Calculated properties

Formula	System	Functional	Nearest surface Mo distance from adsorbate C [angstrom]	Nearest surface Mo distance from adsorbate O [angstrom]	Carbon–hydrogen bond length in the adsorbate [angstrom]	Carbon–oxygen bond length in the adsorbate [angstrom]
HCO adsorbed on Mo(110) precovered with 1.1 PhMe per nm²	1.75 nm² cell	rev-vdW-DF2	2.13	2.08	1.10	1.44